Relaxed structures from a DFT study of N on O's site near the interface of amorphous SiO2 on amorphous InGaZnO4

They can include metastable forms and reference structures, such as a clean host or a free molecule. Learned potentials proposed many of the starting structures, and made any amorphous part.

A periodic cell (Ga20In20NO149Si35Zn20, charge +4, net moment 1 μB), relaxed in HSE06:
245
Lattice="11 0 0 0 11 0 0 0 26.3236" pbc="T T T"
O 7.602 10.107 0.239
Si 9.271 10.17 0.154
O 6.593 1.919 0.335
O 4.498 10.355 0.367
Zn 8.631 2.207 0.627
O 4.497 3.745 0.585
Zn 0.391 5.782 0.576
O 1.517 7.449 0.566
O 9.808 0.624 0.661
O 1.84 2.481 0.695
O 1.746 10.381 0.74
Ga 6.156 0.202 0.75
In 5.337 5.826 0.951
O 9.495 6.008 1.096
O 6.712 7.436 1.113
O 9.943 9.06 1.139
In 0.743 0.94 1.672
Zn 2.818 3.745 1.921
Ga 0.803 8.742 1.883
In 8.649 7.603 1.992
O 0.935 4.769 2.248
O 8.965 3.168 2.25
Zn 4.388 9.624 2.484
O 6.035 10.977 2.545
O 4.271 5.524 2.679
O 2.455 8.619 2.827
Ga 10.541 3.716 2.949
O 10.743 7.569 3.139
O 0.478 10.362 3.144
O 3.358 0.115 3.234
O 6.007 2.988 3.21
O 0.374 2.111 3.388
Zn 3.471 7.113 3.52
O 3.266 2.96 3.606
Zn 7.806 2.57 3.653
In 4.85 1.396 3.773
Ga 5.396 4.587 3.835
O 8.068 8.629 3.753
Zn 0.64 5.997 3.874
O 4.968 8.341 3.907
O 6.931 5.669 4.03
Zn 7.242 10.394 3.992
Ga 2.108 10.092 4.075
O 8.465 0.868 4.411
O 10.158 4.647 4.569
Zn 6.591 7.492 4.574
In 10.581 0.655 4.745
O 2.299 6.285 4.859
In 9.858 8.283 4.904
Ga 2.459 2.315 5.082
O 5.726 10.95 5.283
O 1.73 0.671 5.438
O 4.742 4.747 5.563
In 8.163 5.108 5.614
O 2.6 9.133 5.615
O 7.244 3.182 5.721
Zn 4.689 9.161 5.706
O 10.741 9.856 5.828
O 4.237 2.087 5.878
Ga 3.012 5.048 6.082
O 8.518 7.16 6.128
O 1.799 3.639 6.246
O 0.148 7.035 6.17
Zn 10.796 3.777 6.269
O 10.126 1.944 6.387
Ga 1.871 7.625 6.429
In 8.015 1.333 6.507
O 5.996 7.881 6.581
Ga 4.898 0.669 6.845
Ga 5.499 3.487 6.798
O 8.178 10.255 6.9
O 3.102 6.43 7.316
In 2.001 10.57 7.283
O 9.371 4.808 7.401
Ga 7.526 8.582 7.42
O 4.217 10.125 7.493
Ga 10.047 6.628 7.61
Zn 9.944 9.854 7.645
O 6.133 1.707 7.705
O 6.561 4.901 7.683
Zn 5.232 6.53 7.804
O 4.002 3.897 8.033
O 1.665 8.586 8.127
Zn 10.48 1.731 8.341
O 2.841 1.182 8.393
O 9.155 8.051 8.446
Ga 2.471 2.955 8.522
O 0.265 10.972 8.489
O 8.482 2.122 8.568
Ga 7.938 3.986 8.62
O 0.643 3.237 8.841
O 0.39 6.093 8.861
O 6.87 9.183 9.108
In 2.396 6.813 9.326
O 4.456 7.551 9.394
In 4.857 9.567 9.448
Ga 6.796 1.465 9.556
Ga 10.88 4.616 9.812
Zn 0.846 9.418 9.776
Zn 4.742 3.999 9.929
O 6.622 3.32 9.99
O 9.005 4.525 10.12
O 5.335 0.492 10.156
O 3.08 2.967 10.445
In 8.262 8.592 10.485
O 10.036 9.721 10.512
O 2.903 9.948 10.543
In 3.274 0.948 10.59
O 3.638 5.522 10.625
O 6.707 6.65 10.677
O 1.389 7.854 10.948
O 8.126 0.906 11.082
Ga 4.94 6.738 11.168
Ga 10.012 0.329 11.286
Ga 8.069 5.669 11.278
O 1.074 0.92 11.496
O 10.378 2.21 11.456
O 0.572 4.934 11.475
O 9.222 7.011 11.707
N 0.676 2.131 11.84
In 8.075 2.819 11.853
Zn 2.068 3.799 11.904
O 4.735 8.405 12.099
In 0.27 6.76 12.301
In 2.704 8.747 12.295
O 5.907 2.513 12.374
O 7.525 9.204 12.454
O 7.699 4.626 12.702
O 3.678 0.989 12.856
Zn 7.921 0.111 13.076
O 4.689 5.801 13.094
O 9.907 10.769 13.104
Si 5.193 1.438 13.348
O 2.237 6.909 13.361
Ga 5.841 9.12 13.409
O 6.029 0.053 13.546
Zn 8.52 7.817 13.483
O 1.353 9.864 13.641
O 2.673 4.261 13.731
O 10.443 8.143 13.689
In 5.937 4.197 13.758
O 8.294 2.023 13.873
Si 3.267 5.785 13.917
Si 10.744 9.696 13.99
O 10.141 3.937 14.306
In 2.658 0.16 14.45
O 6.744 7.832 14.513
O 4.107 9.504 14.63
O 4.979 2.391 14.66
Si 9.259 2.677 14.987
O 8.621 6.26 15.113
Zn 3.271 3.163 15.201
O 6.205 5.258 15.43
Si 9.572 4.968 15.483
O 3.501 5.915 15.537
O 10.302 9.973 15.518
Si 7.037 6.592 15.557
O 10.067 1.525 15.792
O 2.285 1.634 15.838
O 8.658 3.753 16.108
O 10.859 5.581 16.21
Si 4.339 9.686 16.248
O 5.524 10.734 16.41
Si 9.637 0.107 16.479
O 8.025 0.077 16.581
O 2.927 10.413 16.728
O 4.224 3.802 16.93
Si 3.616 5.349 17.058
O 6.92 7.124 17.08
O 4.601 8.37 17.062
Si 2.603 0.933 17.315
Si 6.647 0.382 17.377
O 6.345 1.981 17.434
O 2.1 5.152 17.579
Si 0.526 5.573 17.679
Si 4.996 2.71 17.945
Si 5.582 7.419 17.942
O 10.201 10.819 17.948
O 3.89 1.533 18.036
O 4.617 6.112 18.056
O 1.389 1.079 18.299
O 0.451 7.06 18.293
O 10.655 4.532 18.533
O 6.546 10.698 18.838
Si 10.969 0.755 19.012
O 10.078 2.077 19.192
O 5.298 3.414 19.335
O 6.038 8.137 19.306
O 2.521 8.044 19.614
Si 10.335 3.555 19.778
Si 1.037 7.403 19.759
Si 5.918 9.657 19.924
O 4.321 9.872 20.125
O 0.248 0.058 20.409
O 3.076 4.217 20.422
O 0.1 8.456 20.532
O 9.058 4.051 20.636
O 1.133 6.029 20.582
O 0.64 3.475 20.721
Si 4.649 4.026 20.682
Si 3.291 8.83 20.813
O 5.29 5.484 20.952
Si 1.686 4.62 21.122
Si 0.585 9.785 21.331
O 6.593 9.819 21.362
O 2.173 9.66 21.632
O 4.018 7.73 21.758
O 4.874 3.051 21.938
Si 8.727 4.039 22.22
Si 4.973 6.495 22.173
O 7.41 3.177 22.535
O 6.387 7.103 22.623
O 1.846 4.763 22.708
O 10.809 9.933 22.716
O 8.518 5.549 22.787
O 5.997 0.926 22.876
O 8.85 8.188 22.909
Si 6.699 10.476 22.858
Si 5.999 2.524 22.974
O 10.017 3.474 23.004
O 8.291 10.742 23.066
Si 7.869 6.955 23.217
O 4.286 5.594 23.358
Si 9.403 9.635 23.411
Si 2.842 5.069 23.923
O 6.087 9.564 24.033
O 5.612 2.974 24.485
Si 10.436 3.45 24.562
O 0.596 2.336 24.75
O 2.84 3.685 24.796
O 2.311 6.335 24.788
O 7.677 6.907 24.842
O 9.676 9.7 25
O 2.787 9.083 25.138
O 2.849 0.914 25.191
O 10.777 4.921 25.195
Si 2.086 2.366 25.4
O 9.026 3.163 25.356
In 6.28 8.388 25.639
In 8.624 5.256 25.763
Si 2.719 7.569 25.756
Si 2.966 10.478 25.98
Si 5.786 3.244 26.065
O 4.292 7.308 26.21
O 6.739 4.566 26.314

A periodic cell (Ga20In20O150Si35Zn20), relaxed in r2SCAN:
245
Lattice="11 0 0 0 11 0 0 0 26.3236" pbc="T T T"
O 6.77 4.539 0.014
Si 9.292 10.138 0.206
O 6.651 1.894 0.347
O 7.621 10.103 0.257
O 4.548 10.344 0.328
O 1.512 7.452 0.548
O 4.517 3.702 0.579
Zn 0.427 5.767 0.632
O 9.86 0.593 0.681
Zn 8.689 2.17 0.659
O 1.873 2.519 0.707
O 1.784 10.402 0.724
Ga 6.185 0.19 0.806
In 5.352 5.825 0.968
O 9.537 5.977 1.145
O 6.74 7.42 1.1
O 9.944 9.01 1.179
In 0.838 0.943 1.737
Zn 2.839 3.826 1.942
Ga 0.78 8.698 1.942
In 8.642 7.539 2.098
O 9.007 3.145 2.268
O 0.97 4.779 2.281
Zn 4.397 9.598 2.515
O 6.027 10.94 2.586
O 4.213 5.497 2.655
O 2.464 8.599 2.822
Ga 10.58 3.707 2.985
O 3.333 0.123 3.172
O 6.016 2.973 3.154
O 10.749 7.547 3.196
O 0.475 10.336 3.162
O 0.45 2.122 3.462
O 3.28 2.963 3.577
Zn 3.473 7.097 3.565
Zn 7.808 2.554 3.662
In 4.851 1.384 3.824
Ga 5.409 4.578 3.794
O 8.056 8.642 3.807
O 6.952 5.682 3.939
O 4.967 8.329 3.932
Zn 0.626 5.985 3.989
Ga 2.126 10.086 4.087
Zn 7.191 10.367 4.096
O 8.461 0.842 4.397
O 10.191 4.617 4.606
Zn 6.587 7.469 4.632
In 10.572 0.635 4.796
O 2.324 6.247 4.891
Ga 2.406 2.33 5.023
In 9.85 8.318 4.978
O 1.753 0.651 5.412
O 5.694 10.978 5.362
O 4.788 4.78 5.527
In 8.191 5.095 5.574
O 2.608 9.096 5.605
O 7.243 3.167 5.677
O 4.21 2.121 5.839
Zn 4.707 9.193 5.759
O 10.819 9.85 5.932
Ga 3.069 5.026 6.145
O 8.491 7.145 6.138
O 0.142 6.984 6.179
O 1.807 3.621 6.273
O 10.097 1.913 6.425
Zn 10.793 3.741 6.373
Ga 1.87 7.596 6.446
In 7.947 1.278 6.506
O 5.973 7.855 6.589
Ga 5.535 3.487 6.747
O 8.222 10.194 6.873
Ga 4.676 0.749 7.004
In 1.94 10.52 7.268
O 9.364 4.791 7.412
O 3.101 6.438 7.35
Ga 7.514 8.549 7.433
O 4.181 10.069 7.533
O 6.072 1.74 7.691
O 6.562 4.89 7.691
Ga 10.055 6.596 7.655
Zn 5.241 6.504 7.834
Zn 9.951 9.823 7.759
O 3.99 3.954 7.947
O 1.602 8.561 8.139
O 2.942 1.227 8.204
Zn 10.419 1.713 8.418
Ga 2.429 2.99 8.387
O 9.14 8.013 8.471
O 0.284 10.991 8.547
O 8.434 2.1 8.562
Ga 7.947 3.997 8.642
O 0.599 3.27 8.738
O 0.386 6.097 8.923
O 6.858 9.188 9.105
In 2.378 6.869 9.374
O 4.468 7.474 9.416
Ga 6.792 1.434 9.524
In 4.837 9.513 9.527
Zn 4.766 3.997 9.828
Ga 10.892 4.59 9.859
Zn 0.917 9.467 9.875
O 6.607 3.306 10.004
O 5.312 0.496 10.076
O 9.002 4.562 10.129
O 3.045 2.996 10.309
In 3.283 0.982 10.524
In 8.224 8.527 10.508
O 10.022 9.669 10.495
O 2.855 9.983 10.489
O 3.668 5.474 10.69
O 6.73 6.658 10.713
O 1.501 7.922 11.047
O 8.016 0.838 11.093
O 10.156 2.167 11.052
Ga 4.955 6.75 11.238
Ga 9.905 0.284 11.252
O 1 0.914 11.37
Ga 8.063 5.632 11.355
O 0.527 2.283 11.493
O 0.655 4.922 11.498
Zn 2.449 4.216 11.727
O 9.249 6.958 11.757
In 7.886 2.77 11.881
O 4.779 8.503 11.96
In 0.341 6.792 12.32
O 5.764 2.474 12.406
In 2.799 8.986 12.514
O 7.531 9.214 12.471
O 3.635 0.759 12.652
O 7.561 4.593 12.747
Zn 7.875 0.095 13.133
O 4.726 5.94 13.138
O 9.88 10.799 13.099
Si 5.004 1.336 13.328
O 2.261 7.008 13.439
Ga 5.81 9.101 13.428
Zn 8.531 7.815 13.476
O 5.991 0.051 13.552
O 1.308 9.976 13.634
In 1.578 1.159 13.667
O 2.77 4.362 13.678
O 10.438 8.137 13.703
In 5.742 4.121 13.816
O 8.233 2.009 13.909
Si 3.299 5.892 13.977
Si 10.744 9.697 13.979
O 10.075 3.935 14.285
O 6.772 7.727 14.404
O 4.196 9.266 14.512
O 4.681 2.319 14.612
Si 9.226 2.666 15
Zn 2.831 2.934 15.059
O 8.63 6.253 15.226
O 6.226 5.19 15.449
Si 9.573 4.949 15.509
Si 7.007 6.561 15.531
O 10.234 9.934 15.496
O 3.533 5.95 15.587
O 10.052 1.504 15.772
Si 4.238 9.801 16.059
O 8.694 3.727 16.174
O 10.91 5.526 16.194
O 5.569 10.697 16.27
Si 9.653 0.085 16.471
O 2.955 10.713 16.473
O 8.048 0.045 16.605
O 1.994 2.23 16.561
O 4.355 3.834 17.005
O 6.765 7.239 16.985
Si 3.658 5.304 17.073
O 4.418 8.563 17.089
Si 6.615 0.369 17.284
O 6.386 1.981 17.347
Si 2.625 1.044 17.404
O 2.14 5.126 17.616
Si 0.579 5.542 17.661
Si 5.056 2.697 17.95
Si 5.431 7.562 17.856
O 10.283 10.789 17.914
O 4.005 1.491 18.149
O 4.554 6.212 18.063
O 0.493 7.045 18.268
O 1.629 0.646 18.617
O 10.673 4.562 18.562
O 6.501 10.741 18.785
Si 0.082 0.634 19.034
O 10.29 2.039 19.094
O 5.963 8.196 19.254
O 5.453 3.371 19.366
O 2.555 8.092 19.589
Si 10.426 3.498 19.744
Si 1.1 7.388 19.721
Si 5.907 9.708 19.883
O 4.334 9.95 20.209
O 3.155 4.14 20.38
O 1.265 6.01 20.535
O 0.021 10.976 20.499
O 9.116 3.902 20.615
O 0.132 8.374 20.554
O 0.706 3.462 20.726
Si 4.735 3.998 20.659
Si 3.301 8.869 20.809
O 5.304 5.487 20.94
Si 1.781 4.592 21.082
O 6.663 9.84 21.3
Si 0.554 9.727 21.357
O 2.156 9.682 21.615
O 4.012 7.739 21.751
O 4.934 3.069 21.964
Si 8.783 4.008 22.194
Si 4.99 6.51 22.151
O 7.474 3.15 22.565
O 8.537 5.55 22.649
O 6.411 7.121 22.575
O 1.933 4.753 22.671
O 10.866 9.818 22.796
Si 6.756 10.459 22.815
O 6.052 0.913 22.859
O 8.864 8.158 22.919
Si 6.051 2.51 22.989
O 10.072 3.505 23.021
O 8.351 10.72 23.054
Si 7.88 6.916 23.19
O 4.34 5.617 23.369
Si 9.427 9.588 23.451
Si 2.886 5.092 23.915
O 6.138 9.531 23.974
O 5.658 2.944 24.501
Si 10.481 3.453 24.586
O 0.654 2.344 24.74
O 2.316 6.373 24.733
O 2.878 3.717 24.8
O 7.676 6.83 24.809
O 9.671 9.65 25.041
O 2.805 9.099 25.123
O 2.907 0.943 25.191
O 10.824 4.924 25.218
Si 2.136 2.391 25.422
O 9.075 3.133 25.373
In 6.291 8.401 25.643
Si 2.721 7.581 25.747
In 8.651 5.24 25.818
Si 3.006 10.492 25.977
Si 5.824 3.215 26.091
O 4.291 7.3 26.197

A periodic cell (Ga40In40NO299Si70Zn40, charge +5), relaxed in HSE06:
490
Lattice="11 11 0 -11 11 0 0 0 26.3236" pbc="T T T"
O -4.127 4.574 0.002
O -4.131 15.58 0.034
Si -1.672 10.114 0.071
Si 9.301 10.1 0.125
O -6.307 10.314 0.111
O 4.711 10.337 0.089
O -3.367 9.989 0.152
O 7.612 10.012 0.226
O -1.231 11.575 0.436
O -4.302 12.926 0.391
O 6.705 12.921 0.387
Zn -2.147 2.154 0.495
Zn 0.449 5.826 0.545
O 1.568 7.505 0.532
O 9.782 11.556 0.469
Zn -2.158 13.169 0.505
O 1.54 18.498 0.52
O -6.376 14.802 0.558
O 4.64 14.78 0.554
Zn 0.43 16.822 0.582
O 2.102 2.509 0.673
Ga -4.73 11.175 0.66
Ga 6.244 11.192 0.728
O 2.127 13.511 0.723
O -8.956 10.429 0.771
O 2.076 10.435 0.823
In -5.602 5.82 0.921
In 5.403 5.843 0.927
O -1.451 6.047 1.016
O -1.472 17.049 1.027
O -4.32 7.462 1.088
O -0.985 9.071 1.137
O 6.657 7.495 1.161
O -1.02 20.049 1.188
In -2.353 7.636 1.844
Zn 3.011 3.889 1.877
Ga 0.928 8.782 1.87
Zn 3.004 14.882 1.935
In -2.375 18.598 1.924
Ga 0.883 19.753 1.881
O -1.878 3.18 2.128
In -9.161 12.014 2.119
O -1.871 14.199 2.124
O 1.07 4.749 2.163
In 1.871 12.021 2.191
O 1.063 15.755 2.208
O -4.961 10.865 2.439
Zn -6.464 9.45 2.53
O 6.013 10.83 2.502
O 4.341 5.46 2.691
Zn 4.561 9.434 2.698
O 4.3 16.418 2.671
Ga -0.277 3.62 2.844
O -8.368 8.489 2.819
O 2.696 8.503 2.855
Ga -0.285 14.627 2.872
O -0.035 7.542 3.079
O -10.304 10.308 3.111
O 0.711 10.308 3.131
O -0.055 18.509 3.113
O 6.017 13.846 3.229
O -4.945 13.925 3.201
O -7.544 10.963 3.25
Zn -3.122 13.458 3.31
Zn 7.869 13.452 3.335
O -7.827 13.558 3.32
O 0.555 2.086 3.442
O 3.455 10.967 3.382
O 3.156 13.561 3.421
O 0.516 13.073 3.454
O -2.85 8.594 3.628
Zn 3.664 7.031 3.738
O 8.172 8.565 3.719
Zn 3.626 18.029 3.677
Zn 0.811 5.946 3.802
Zn -3.667 10.326 3.832
Zn 7.388 10.313 3.833
In -6.02 12.278 3.842
Ga 5.513 15.511 3.79
Ga -5.436 15.574 3.814
O -4.028 5.623 3.886
Zn 0.819 16.939 3.865
In 4.994 12.229 4.011
O -3.96 16.664 3.962
O -5.891 8.279 4.064
Ga -8.786 9.884 4.119
Ga 2.19 9.861 4.175
O -2.485 11.862 4.216
O 8.56 11.851 4.208
O 5.133 8.271 4.272
O -0.655 4.556 4.463
O -0.677 15.561 4.499
In -0.368 0.604 4.635
Zn -4.21 7.43 4.706
In -0.41 11.609 4.652
In -1.073 8.187 4.759
In -1.027 19.157 4.823
O 2.384 6.178 4.919
Zn 6.839 7.434 4.859
Ga -8.544 13.237 4.994
O 2.424 17.167 4.957
Ga 2.445 13.204 5.092
O -4.962 10.992 5.217
In -2.589 4.976 5.278
O 6.18 10.96 5.288
O -9.236 11.552 5.368
In -2.601 15.963 5.4
O 1.669 11.569 5.462
O 4.729 15.569 5.474
O -6.21 15.684 5.489
O -8.317 9.031 5.67
O 2.56 9.027 5.734
O -0.417 9.828 5.739
O -6.786 12.994 5.735
O -3.745 14.23 5.723
O 7.294 14.233 5.663
O -0.376 20.831 5.745
O -2.449 6.98 5.809
Zn -6.06 9.342 5.775
Zn 5.076 9.344 5.943
O 4.136 12.87 5.888
O -2.371 17.961 5.92
O 0.126 7.03 6.125
O 1.837 3.564 6.151
Ga 3.118 4.961 6.234
O 1.791 14.553 6.233
O 0.243 18.005 6.166
O -0.916 1.852 6.293
Zn -0.155 3.65 6.26
In -3.192 12.267 6.289
In 7.892 12.255 6.3
O -0.979 12.887 6.302
Zn -0.178 14.669 6.255
Ga 3.089 15.919 6.264
Ga 1.853 7.49 6.441
Ga 1.967 18.53 6.49
O -4.911 7.933 6.707
Ga 5.666 14.554 6.722
Ga -5.364 14.586 6.769
O 6.243 7.968 6.984
O -2.912 10.406 7.114
In -9.016 10.489 7.217
Ga -6.504 11.964 7.248
O -1.632 4.79 7.263
In 1.909 10.471 7.275
O 2.944 6.359 7.409
O 8.2 10.52 7.44
O -1.576 15.764 7.37
O 3.165 17.384 7.425
Ga -1.075 6.62 7.48
Zn -1.124 9.854 7.544
O -6.705 10.166 7.499
O 4.228 10.16 7.513
Ga 4.447 11.994 7.545
Ga -0.948 17.61 7.54
O 6.067 12.881 7.568
Zn -0.934 20.841 7.598
Ga -3.619 8.81 7.659
O -4.959 12.833 7.666
O -4.578 4.949 7.783
Ga 7.605 8.827 7.846
O -4.424 15.889 7.831
Zn -5.776 6.634 7.907
O 3.866 14.842 7.943
O -7.05 14.891 7.868
O -8.145 12.218 8.106
O 1.588 8.59 8.206
Zn -0.656 12.675 8.239
O 1.691 19.596 8.168
Zn -0.663 1.657 8.296
O -1.978 8.055 8.291
O 2.732 12.189 8.344
O -1.717 19.127 8.311
Ga 2.408 2.937 8.43
Zn 5.798 6.624 8.434
O 8.437 13.248 8.419
Ga -3.061 4.076 8.524
O 0.18 10.935 8.487
O -10.659 10.992 8.457
O -2.576 13.115 8.538
Ga 2.335 13.971 8.562
Ga -2.987 14.978 8.633
O 0.58 3.237 8.67
O 0.293 6.2 8.803
O 0.402 17.107 8.842
O 0.53 14.196 8.894
In 2.352 6.87 9.337
O -4.253 9.298 9.326
Ga 6.817 12.561 9.329
In 2.33 17.934 9.426
O -6.6 7.605 9.476
O 4.409 7.571 9.549
In 4.844 9.56 9.507
Ga -4.231 12.459 9.476
Ga -0.182 4.646 9.61
O 6.905 9.072 9.567
In -6.314 9.654 9.598
O 5.114 11.681 9.598
Zn 0.486 9.197 9.706
Zn -6.2 15.025 9.739
Zn 4.778 15.052 9.774
Ga -0.147 15.677 9.836
O -2.022 4.756 9.92
O -5.799 11.631 10.042
O -4.402 14.279 9.997
O 6.602 14.357 9.966
Zn 0.98 20.654 9.951
O -2.007 15.619 10.132
O -7.872 13.953 10.226
O 3.068 13.972 10.402
O -1.194 9.674 10.489
O -4.562 17.18 10.492
O 3.546 5.496 10.573
In -2.952 8.502 10.662
O -8.144 10.154 10.707
O 3.647 16.506 10.651
O -4.343 6.636 10.76
In 8.359 9.774 10.825
O 3.178 10.01 10.81
O 7.612 11.719 10.778
In 3.385 12.012 10.784
O -0.659 21.279 10.863
O 1.332 7.891 11.002
O -3.023 11.975 11.083
In -7.685 12.109 11.076
O 1.481 19.015 11.077
Ga -1.32 11.271 11.243
O 0.593 4.857 11.283
Ga -2.964 5.581 11.28
Ga 4.873 6.607 11.35
Ga -6.112 6.804 11.261
Ga -2.986 16.771 11.308
O 1.082 11.929 11.377
O 0.663 16.03 11.448
O -1.157 2.357 11.456
Zn 2.436 4.191 11.542
O -0.603 13.11 11.453
N 0.635 13.051 11.605
O -1.869 6.992 11.727
Zn 2.415 15.265 11.74
In 7.832 13.51 11.824
Ga -0.302 0.781 11.904
In -3.377 13.864 11.881
O -1.823 18.033 11.859
O 1.374 1.513 12.043
O -6.275 8.506 12.055
O 4.788 8.272 12.274
In 0.276 17.882 12.308
In 0.196 6.719 12.363
In 2.722 8.671 12.378
O -5.359 13.475 12.429
O 5.769 13.482 12.382
Zn -0.284 3.674 12.601
O -3.291 4.44 12.628
O -3.478 9.245 12.593
In -8.244 9.004 12.716
O -3.503 15.701 12.731
O 7.62 9.405 12.752
O 3.619 12.083 13
O 4.532 5.604 13.09
O -1.127 10.883 13.076
O 4.738 16.849 13.138
O -7.347 11.978 13.174
O 2.192 6.8 13.35
Zn -3.121 11.139 13.312
O 9.975 10.878 13.433
O 2.279 17.946 13.418
O 2.442 4.097 13.488
Ga -5.205 9.088 13.515
Ga 5.838 9.156 13.511
O 1.323 9.951 13.545
Si 5.155 12.476 13.478
Zn -2.49 7.79 13.56
O -0.599 8.265 13.638
O -4.99 11.038 13.612
Si -5.841 12.43 13.609
Zn -2.395 18.863 13.565
O -0.667 5.322 13.658
O 5.956 11.08 13.678
O 2.733 15.315 13.703
O -9.591 10.095 13.843
Zn 8.006 11.069 13.809
O -2.756 13.088 13.844
In 6.029 15.24 13.814
O -0.471 19.224 13.777
Si 3.093 5.55 13.921
Si -0.276 9.789 13.937
O 8.249 12.965 14.043
In -5.178 15.154 14.016
Si 3.31 16.839 13.969
O -0.109 2.524 14.14
In -9.061 12.9 14.073
Si -0.11 20.749 14.219
O -0.92 15.018 14.3
O -4.262 7.729 14.506
In 2.584 11.148 14.534
O 6.753 7.947 14.606
O -6.819 9.172 14.556
O 3.973 9.486 14.677
O 5.039 13.484 14.746
O -5.792 13.387 14.881
Si -1.483 2.426 14.991
Si -1.817 13.766 14.964
Si -1.159 5.316 15.195
Zn 3.278 14.208 15.185
O -2.393 17.358 15.18
O -2.284 6.499 15.368
O -4.605 5.203 15.517
O 3.377 5.64 15.506
O -0.604 10.112 15.483
Si -1.469 16.039 15.495
O -4.859 16.427 15.501
O -1.846 3.903 15.55
O 3.57 16.867 15.581
Si -3.975 17.706 15.634
Si -3.914 6.622 15.663
O -0.681 20.88 15.745
O -1.011 12.62 15.78
O 2.31 12.684 15.873
O -8.878 12.905 16.034
O 0.11 5.614 16.121
Si -6.791 9.659 16.12
O -2.422 14.834 16.086
O -1.198 1.432 16.22
O -0.166 16.597 16.237
Si 4.219 9.666 16.295
O -5.483 10.592 16.288
O 5.388 10.742 16.41
Si -1.387 11.175 16.443
O 7.91 10.783 16.541
O -2.989 11.007 16.456
O -8.115 10.444 16.571
Si 9.541 10.921 16.709
O 2.823 10.433 16.785
Si 3.632 5.127 17.043
O -6.614 14.722 17.043
O 4.257 14.775 16.982
O -4.199 7.21 17.131
O -6.563 8.411 17.113
O 4.515 8.372 17.112
Si 3.615 16.305 17.104
O 6.897 7.231 17.156
Si -8.466 11.913 17.207
Si -4.398 11.252 17.269
Si 6.584 11.28 17.351
Si 2.582 11.981 17.358
O 6.366 12.897 17.416
O -4.664 12.829 17.455
Si 0.612 5.504 17.645
O 2.08 16.067 17.553
O 2.152 5.019 17.693
Si 0.532 16.571 17.689
O -0.842 10.918 17.924
O 4.569 6.074 17.988
Si 5.495 7.382 17.965
Si -5.564 7.478 17.958
Si -6.032 13.545 17.972
Si 5.037 13.662 17.956
O -7.174 12.408 18.058
O 3.897 12.514 18.081
O 4.553 17.111 18.108
O 9.963 10.686 18.229
O 0.52 7.001 18.261
O -9.667 11.771 18.273
O 1.35 12.185 18.312
O 0.546 18.062 18.292
O -0.366 4.514 18.459
O -0.367 15.565 18.561
O -4.417 10.54 18.724
O 6.498 10.62 18.81
Si -0.061 11.802 19.022
Si -0.041 0.658 19.081
O -0.858 2.042 19.215
O -0.954 13.11 19.279
O 5.394 14.342 19.348
O -5.093 8.096 19.369
O 5.919 8.077 19.359
O -5.66 14.157 19.422
O 2.561 8.087 19.564
O 2.608 19.104 19.619
Si -0.621 3.544 19.726
Si 1.105 7.378 19.708
Si 1.152 18.412 19.749
Si -0.662 14.6 19.82
Si -5.06 9.644 19.907
Si 5.908 9.611 19.938
O 4.338 9.907 20.213
O -6.618 9.951 20.243
O 0.261 11.021 20.365
O 3.129 15.046 20.408
O 3.131 4.098 20.465
O 0.135 8.414 20.476
O -10.768 11.049 20.535
O 1.317 17.011 20.524
O -1.88 4.064 20.616
O 1.272 6.033 20.563
O 0.189 19.416 20.552
O 0.679 3.501 20.67
O 0.669 14.496 20.716
Si -6.294 14.901 20.687
Si 4.71 14.956 20.681
O -1.896 15.15 20.708
Si 3.309 8.813 20.811
Si -7.648 8.87 20.85
O 5.308 5.396 20.885
O 5.25 16.453 20.909
Si 1.753 4.599 21.104
Si 1.777 15.585 21.096
Si 0.595 9.742 21.288
O 6.691 9.806 21.31
O -4.271 9.853 21.284
Si 0.628 20.748 21.384
O 2.174 9.617 21.632
O 4.035 7.673 21.706
O -8.783 9.657 21.683
O -6.948 7.729 21.774
O -6.044 14.038 22.025
O 4.99 14.029 21.962
Si 5.004 6.434 22.085
Si -5.99 6.482 22.13
Si -2.17 4.005 22.205
Si -2.201 15.008 22.292
O -4.535 7.038 22.488
O 6.438 7.024 22.488
O -3.468 14.058 22.534
O 7.541 14.095 22.506
O 1.877 4.76 22.698
O -0.181 9.895 22.669
O 1.95 15.754 22.679
O -2.099 8.111 22.815
Si -4.247 10.425 22.814
Si 6.778 10.42 22.823
O -0.129 20.795 22.787
O -2.435 5.479 22.859
O -4.943 11.877 22.917
O 6.102 11.885 22.88
O -2.118 19.073 22.857
O -0.846 3.474 22.954
Si -4.902 13.474 23.005
Si 6.126 13.481 22.976
O -0.846 14.483 22.993
O -2.496 16.449 23.012
O 8.369 10.643 23.083
O -2.668 10.669 23.123
Si -3.104 6.917 23.18
Si -3.162 17.919 23.24
O 4.335 5.587 23.316
Si -1.559 9.537 23.388
Si 9.442 9.494 23.429
O 4.372 16.605 23.362
Si 2.899 5.067 23.892
O -4.913 9.434 23.88
O 6.124 9.452 23.91
Si 2.926 16.072 23.91
Si -0.45 3.477 24.521
O 5.775 13.947 24.492
O -5.23 13.959 24.518
Si -0.451 14.491 24.564
O 0.701 2.373 24.768
O 2.95 3.687 24.757
O 2.367 6.335 24.767
O -3.34 6.918 24.799
O 0.7 13.392 24.826
O 2.952 14.693 24.779
O 2.359 17.335 24.757
O -3.415 17.947 24.852
O -1.273 9.47 24.967
O -1.347 20.438 25.019
O -8.175 9.078 25.063
O 2.822 9.095 25.081
O -8.051 11.915 25.097
O 2.936 11.925 25.129
O -0.129 4.953 25.154
O -0.127 15.969 25.181
O -1.891 3.207 25.263
O -1.901 14.229 25.283
Si 2.206 2.364 25.377
Si 2.21 13.378 25.422
In -4.766 8.423 25.598
In -2.293 5.281 25.662
Si 2.762 7.588 25.716
In 6.212 8.474 25.658
In -2.31 16.305 25.663
Si 2.747 18.581 25.718
Si -7.887 10.475 25.873
Si 3.123 10.485 25.899
Si 5.941 14.244 26.07
Si -5.067 14.257 26.091
O -6.697 7.302 26.208
O 4.32 7.314 26.192
